Computed values

1. hexagonal Ag5 Pt1 [No. 189]: optB88-vdW electronic DOS in a window of about ±0.2 eV centered on the Fermi energy 0.289 states/eV per atom
2. InMnGaF6 [P312], -1.5% biaxial strain in the (0001) plane: GW (G₀W₀@r²SCAN) theoretical bandgap 6.05 eV